DFT results

At the r2SCAN meta-GGA level, tetragonal CuGaTi2 (P4/mmm, No. 123) shows a G-modulus of 66 GPa and a Young's modulus (Y) of 169 GPa.
At the r2SCAN meta-GGA level, Dy3Ni6Si2 (Im-3m) shows a G-modulus of 75 GPa and a Young's modulus (Y) of 188 GPa.
At the r2SCAN meta-GGA level, monoclinic MgNiSi2 (P21/m, No. 11) shows a G-modulus of 48 GPa and a Young's modulus (Y) of 126 GPa.
According to r2SCAN meta-GGA, orthorhombic BiLaSn (Cmcm, No. 63) has a G-modulus of 33 GPa and a Young's modulus (Y) of 83 GPa.
At the r2SCAN meta-GGA level, monoclinic C2FeY2 (C2/m, No. 12) shows a G-modulus of 56 GPa and a Young's modulus (Y) of 142 GPa.
At the r2SCAN meta-GGA level, Er2CuAl3 (R-3m) shows a G-modulus of 61 GPa and a Young's modulus (Y) of 149 GPa.
According to r2SCAN+rVV10, HfTaAlC (P-6m2) has a G-modulus of 127 GPa and a Young's modulus (Y) of 309 GPa.
According to r2SCAN+rVV10, cubic As3Ga4Sb (P-43m, No. 215) has a G-modulus of 43 GPa and a Young's modulus (Y) of 107 GPa.